Calculations on the (01-11) surface of hexagonal La2O3 (P-3m1) with r2SCAN yield a γ_surf of 0.76 J/m².